{"formula": "triclinic CsSiS₃", "sg": "P1̄", "case": "uniaxial strain ε = +0.75% along [100]", "xc": "r²SCAN", "distance from S to its farthest first-shell neighbor [Å]": 2.412, "average lateral strain [%]": -0.252}
{"formula": "alpha-SnS", "sg": "Pnma", "case": "-1.2% biaxial strain in the (010) plane", "xc": "r²SCAN", "distance from S to its farthest first-shell neighbor [Å]": 2.647, "ε⊥ (normal to the (010) plane) [%]": 0.675}